DFT results

We ran r²SCAN on triclinic Sb4O7 (space group P-1) and found that its elastic stiffness C24 is 17.4 GPa, its elastic stiffness C25 is 10.4 GPa, its elastic stiffness C26 is -6.2 GPa, its elastic stiffness C34 is 32.9 GPa, its elastic stiffness C35 is 21.2 GPa and its elastic stiffness C36 is 0.3 GPa. When orthorhombic Fe2(TeO3)3 (space group Pnma) is calculated with r2SCAN+U, the electric field gradient V_zz at Fe is -2.48 ×10²¹ V/m² and the electric field gradient asymmetry η at the iron nucleus is 0.14.